Computed values

amorphous SiO2 surface with an OH density of 4.1 nm⁻², reaction O-H* + Ru(tmm)(CO)3 → O-Ru(CO)3(tmm·H)* (Ru(tmm)(CO)3 = tricarbonyl(trimethylenemethane)ruthenium) at a full inhibitor layer of butyltrihydroxysilane (bound by Si(nBu)(OH)3 + H* → SiC4H11O2* + H2O; 2.8 per nm²), in-plane cell area 1.45 nm², pressure of the gas 10 Pa; transition-state theory on HSE06-D3(BJ)//r2SCAN+rVV10 (remark: not checked against measurements; from a constrained structure, not a true saddle; one patch of a glass that a learned potential made; the product can fall back, so it assumes a further step that takes 1 s; the slab has a lower form; the true top may be higher; with estimated vibrations); log10 of the net rate per site in s⁻¹ at 150 °C, ignoring competing reactions -13.7; log10 of the net rate per site in s⁻¹ at 250 °C, ignoring competing reactions -13.9; log10 of the net rate per site in s⁻¹ at 350 °C, ignoring competing reactions -13.9
amorphous TiO2 surface with an OH density of 4.1 nm⁻², reaction O-H* + Ti(NMe2)4 → O-Ti(NMe2)3* + HNMe2 (Ti(NMe2)4 = tetrakis(dimethylamido)titanium) at a full inhibitor layer of butanethiol (bound by BuSH + OH* → C4H9S* + H2O; 2.7 per nm²), in-plane cell area 1.46 nm², pressure of the gas 10 Pa; transition-state theory on HSE06-D3(BJ)//r2SCAN+rVV10 (remark: not checked against measurements; a lower path may exist; a surface atom is drawn up, over an unknown barrier; from a constrained structure, not a true saddle; one patch of a glass that a learned potential made; the separated products may be too high; the top may be a constrained point on the way into the layer; with estimated vibrations); log10 of the net rate per site in s⁻¹ at 150 °C, ignoring competing reactions -3.2; log10 of the net rate per site in s⁻¹ at 250 °C, ignoring competing reactions -4.0; log10 of the net rate per site in s⁻¹ at 350 °C, ignoring competing reactions -4.5
bare W(110) surface, reaction [CH2O]* + Hf(NEtMe)4 → NEtMe* + [CH2O]Hf(NEtMe)3* (Hf(NEtMe)4 = tetrakis(ethylmethylamido)hafnium) at a full inhibitor layer of trimethoxy(propyl)silane (bound by Si(nPr)(OMe)3 → SiC5H13O2* + CH2O* + ½ H2; 2.0 per nm²), in-plane cell area 1.48 nm², pressure of the gas 10 Pa; transition-state theory on optB88-vdW//r2SCAN+rVV10 (remark: not checked against measurements; other bonds change too; the product can fall back, so it assumes a further step that takes 1 s; with estimated vibrations); log10 of the net rate per site in s⁻¹ at 150 °C, ignoring competing reactions -19.2; log10 of the net rate per site in s⁻¹ at 250 °C, ignoring competing reactions -19.2; log10 of the net rate per site in s⁻¹ at 350 °C, ignoring competing reactions -19.4
bare Mo(110) surface, reaction MoO2Cl2 → MoOCl2* + O* at a full inhibitor layer of HCOOH (bound by HCOOH → CHO2* + ½ H2; 7.2 per nm²), in-plane cell area 1.54 nm², pressure of the gas 10 Pa; transition-state theory on optB88-vdW//r2SCAN+rVV10 (remark: not checked against measurements; from a constrained structure, not a true saddle; the adsorbed precursor is ionized, so this holds only at about one per cell; the product can fall back, so it assumes a further step that takes 1 s; with estimated vibrations); log10 of the net rate per site in s⁻¹ at 250 °C, ignoring competing reactions -9.6; log10 of the net rate per site in s⁻¹ at 400 °C, ignoring competing reactions -10.6; log10 of the net rate per site in s⁻¹ at 550 °C, ignoring competing reactions -11.3
bare Ru(0001) surface, reaction Ru(cymene)(chd) → Ru(cymene)* + chd* (Ru(cymene)(chd) = (1,3-cyclohexadiene)(p-cymene)ruthenium) at a full inhibitor layer of acetic acid (bound by AcOH → C2H3O2* + ½ H2; 7.6 per nm²), in-plane cell area 1.57 nm², pressure of the gas 10 Pa; transition-state theory on r2SCAN+rVV10 (remark: not checked against measurements; a surface atom is drawn up, over an unknown barrier; from a constrained structure, not a true saddle; the final products' energy is unknown; the inhibitors move aside, over an unknown barrier; with estimated vibrations); log10 of the net rate per site in s⁻¹ at 150 °C, ignoring competing reactions -79.4; log10 of the net rate per site in s⁻¹ at 250 °C, ignoring competing reactions -64.8; log10 of the net rate per site in s⁻¹ at 350 °C, ignoring competing reactions -54.8
amorphous Si3N4 surface with 4.3 NH2 nm⁻² and 4.3 NH nm⁻², reaction [C2H2O2]H* + RuO4 → [C2H2O2]ORuO2(OH)* at a full inhibitor layer of acetic acid (bound by AcOH + NH2* → C2H3O2* + NH3; 4.3 per nm²), in-plane cell area 1.16 nm², pressure of the gas 10 Pa; transition-state theory on rev-vdW-DF2//r2SCAN+rVV10 (remark: not checked against measurements; from a constrained structure, not a true saddle; its edge-sharing tetrahedra may be unusually reactive; one patch of a glass that a learned potential made; the slab has a lower form; with estimated vibrations); log10 of the net rate per site in s⁻¹ at 150 °C, ignoring competing reactions -7.0; log10 of the net rate per site in s⁻¹ at 250 °C, ignoring competing reactions -6.1; log10 of the net rate per site in s⁻¹ at 350 °C, ignoring competing reactions -7.0
Si(100)-(2×1), with one H on each dimer atom, reaction Si-H* + MoCl5 → Si-Cl* + MoHCl4, 1.18 nm² cell, gas at 10 Pa; transition-state theory on optB88-vdW//r2SCAN+rVV10 (remark: r2SCAN+rVV10 missed its lab check on sticking probabilities); log10 of the net rate per site in s⁻¹ at 150 °C, ignoring competing reactions 0.9; log10 of the net rate per site in s⁻¹ at 250 °C, ignoring competing reactions 0.6; log10 of the net rate per site in s⁻¹ at 350 °C, ignoring competing reactions 0.5; log10 of the net rate per site in s⁻¹ at 450 °C, ignoring competing reactions 0.3
bare Cu(111), reaction acetone → C3H5O* + H* (by C-H scission), 0.88 nm² cell, gas at 10 Pa; transition-state theory on optB88-vdW//r2SCAN+rVV10 (remark: r2SCAN+rVV10 missed its lab check on sticking probabilities; assumes that the H is carried off); log10 of the net rate per site in s⁻¹ at 150 °C, ignoring competing reactions -5.5; log10 of the net rate per site in s⁻¹ at 250 °C, ignoring competing reactions -4.4; log10 of the net rate per site in s⁻¹ at 350 °C, ignoring competing reactions -3.7; log10 of the net rate per site in s⁻¹ at 450 °C, ignoring competing reactions -3.1
clean TiN(100), reaction Ru(EtCp)(dmpd) → Ru(EtCp)* + dmpd* (Ru(EtCp)(dmpd) = (2,4-dimethylpentadienyl)(ethylcyclopentadienyl)ruthenium) at a full inhibitor layer of butylphosphonic acid (bound by BuPO3H2 → PC4H10O3* + ½ H2; 5.6 per nm²), in-plane cell area 1.78 nm², pressure of the gas 10 Pa; transition-state theory on optB88-vdW//r2SCAN+rVV10 (remark: not checked against measurements; a structure isn't fully relaxed; a surface atom is drawn up, over an unknown barrier; from a constrained structure, not a true saddle; its electronic state is in doubt; the final products' energy is unknown; with estimated vibrations); log10 of the net rate per site in s⁻¹ at 150 °C, ignoring competing reactions -124.9; log10 of the net rate per site in s⁻¹ at 250 °C, ignoring competing reactions -101.3; log10 of the net rate per site in s⁻¹ at 350 °C, ignoring competing reactions -85.3
amorphous Al2O3 surface with an OH density of 7.2 nm⁻², reaction O-[C3H9Si]* + WCl5 → O-WCl4* + [C3H9Si]Cl at a full inhibitor layer of (dimethylamino)trimethylsilane (bound by SiMe3(NMe2) + H* → SiC3H9* + C2H7N; 2.7 per nm²), in-plane cell area 1.11 nm², pressure of the gas 10 Pa; transition-state theory on r2SCAN+rVV10 (remark: not checked against measurements; one patch of a glass that a learned potential made; the slab has a lower form; with estimated vibrations); log10 of the net rate per site in s⁻¹ at 250 °C, ignoring competing reactions -8.5; log10 of the net rate per site in s⁻¹ at 400 °C, ignoring competing reactions -7.0; log10 of the net rate per site in s⁻¹ at 550 °C, ignoring competing reactions -6.1
amorphous HfO2 with 6.7 OH per nm², reaction O-[C6H11]* + HfCl4 → O-HfCl3* + [C6H11]Cl at a full inhibitor layer of 3-hexyne (bound by hexyne + H* → C6H11*; 2.5 per nm²), less one molecule per cell,, 1.19 nm² cell, gas at 10 Pa; transition-state theory on HSE06-D3(BJ)//r2SCAN+rVV10 (remark: not checked against measurements; one patch of a glass that a learned potential made; with estimated vibrations); log10 of the net rate per site in s⁻¹ at 150 °C, ignoring competing reactions -11.8; log10 of the net rate per site in s⁻¹ at 250 °C, ignoring competing reactions -7.1; log10 of the net rate per site in s⁻¹ at 350 °C, ignoring competing reactions -3.8
hydroxylated m-ZrO2(-111), bridging OH coverage 4.5 nm⁻², reaction [C2H3O2]* + MoO2Cl2 → Cl* + [C2H3O2]MoO2Cl* at a full inhibitor layer of acetic acid (bound by AcOH + OH* → C2H3O2* + H2O; 4.5 per nm²), less one molecule per cell,, in-plane cell area 1.33 nm², pressure of the gas 10 Pa; transition-state theory on rev-vdW-DF2//r2SCAN+rVV10 (remark: not checked against measurements; from a constrained structure, not a true saddle; in the adsorbed product the ligand only bridges to the surface; the constraint may raise the top; the product can fall back, so it assumes a further step that takes 1 s; with estimated vibrations); log10 of the net rate per site in s⁻¹ at 250 °C, ignoring competing reactions -13.0; log10 of the net rate per site in s⁻¹ at 400 °C, ignoring competing reactions -12.3; log10 of the net rate per site in s⁻¹ at 550 °C, ignoring competing reactions -12.7
amorphous MoO3 with 4.1 OH/nm² (model of the native oxide on Mo), reaction OH* + BuSH → SBu* + H2O (BuSH = butanethiol), in-plane cell area 1.46 nm², pressure of the gas 10 Pa; transition-state theory on optB88-vdW//r2SCAN+rVV10 (remark: r2SCAN+rVV10 missed its lab check on sticking probabilities; one patch of a glass that a learned potential made; with estimated vibrations); log10 of the net rate per site in s⁻¹ at 150 °C, ignoring competing reactions -10.3; log10 of the net rate per site in s⁻¹ at 250 °C, ignoring competing reactions -7.8; log10 of the net rate per site in s⁻¹ at 350 °C, ignoring competing reactions -6.1; log10 of the net rate per site in s⁻¹ at 450 °C, ignoring competing reactions -4.9
pristine Ge(100) with tilted dimers in a p(2×2) arrangement, reaction Ge2H6 → GeH2(GeH3)* + H*, in-plane cell area 1.28 nm², pressure of the gas 10 Pa; transition-state theory on r2SCAN+rVV10 (remark: this method missed its lab check on sticking probabilities; a lower path may exist; the product can fall back, so it assumes a further step that takes 1 s; with estimated vibrations); log10 of the net rate per site in s⁻¹ at 150 °C, ignoring competing reactions 3.3; log10 of the net rate per site in s⁻¹ at 250 °C, ignoring competing reactions 3.1; log10 of the net rate per site in s⁻¹ at 350 °C, ignoring competing reactions 2.1; log10 of the net rate per site in s⁻¹ at 450 °C, ignoring competing reactions 0.4
amorphous Ta2O5 surface with an OH density of 4.7 nm⁻², reaction Si(nPr)(OMe)3 → Si(nPr)(OMe)2* + OMe* (Si(nPr)(OMe)3 = trimethoxy(propyl)silane), in-plane cell area 1.27 nm², pressure of the gas 10 Pa; transition-state theory on ωB97M-V//r2SCAN+rVV10 (remark: r2SCAN+rVV10 missed its lab check on sticking probabilities; one patch of a glass that a learned potential made; the product can fall back, so it assumes a further step that takes 1 s; the slab has a lower form); log10 of the net rate per site in s⁻¹ at 150 °C, ignoring competing reactions -1.3; log10 of the net rate per site in s⁻¹ at 250 °C, ignoring competing reactions -2.6; log10 of the net rate per site in s⁻¹ at 350 °C, ignoring competing reactions -4.8; log10 of the net rate per site in s⁻¹ at 450 °C, ignoring competing reactions -6.5
Cu2O(100) with 5.6 bridging OH per nm² (a model of copper's native oxide), reaction MoOCl4 → MoOCl3* + Cl*, 1.43 nm² cell, gas at 10 Pa; transition-state theory on optB88-vdW//r2SCAN+rVV10 (remark: r2SCAN+rVV10 missed its lab check on sticking probabilities; a spin crossing wasn't calculated; an electron probably moves on adsorption; the product can fall back, so it assumes a further step that takes 1 s); log10 of the net rate per site in s⁻¹ at 150 °C, ignoring competing reactions -6.6; log10 of the net rate per site in s⁻¹ at 250 °C, ignoring competing reactions -5.3; log10 of the net rate per site in s⁻¹ at 350 °C, ignoring competing reactions -4.4; log10 of the net rate per site in s⁻¹ at 450 °C, ignoring competing reactions -3.8